Calculated properties

We ran PBEsol at r2SCAN's lattice on a pair made of a substitutional N impurity at the O site and a substitutional Al impurity at the Sc site in cubic Sc2O3 [Ia-3] (q = +4, point group C1) and found that its mean distance from N to 2 O neighbours (for the defect's N) is 1.329 Å and its mean distance from Al to 3 O neighbours (for the defect's Al) is 1.757 Å.
When N on O's site in rhombohedral LaAlO3 [R-3c] (charge +3, C1 symmetry) is calculated with HSE06 at r2SCAN's lattice, the mean distance from N to 2 O neighbours (for the defect's N) is 1.454 Å.